Compound, Space group, Case, Functional, Remark, Result
orthorhombic Ag2Cl5Na3, No. 71, "(010)-oriented surface, 11.0 Å film", PBE0+D3(BJ), -, VBM depth below vacuum 6.4 eV
hexagonal AlC2Ti3, No. 194, "molybdenum-for-titanium substitution (3-fold site), 16.7% Mo", WC, "doubtful: the average over energy may be far from the value at the Fermi level itself, and can even change the other way", density of electronic states g(E) within roughly 0.4 eV on either side of the Fermi level 0.327 states/eV per atom
orthorhombic Ge2O8SiSn, No. 35, -, DFT-LDA, -, computed width of the largest electronic gap close to EF 1.118 eV; computed electronic gap between occupied and empty levels 1.118 eV
WC-type NW, -, "(11-20)-oriented surface, 9.9 Å film", DFT (PBEsol), -, surface formation energy 2.1 J/m²